Calculated properties

YC6 (space group P6_3/mmc, no. 194) / DFT (PBEsol) (remark: doubtful) / DOS within ~0.4 eV of EF: 0.217 states/eV per atom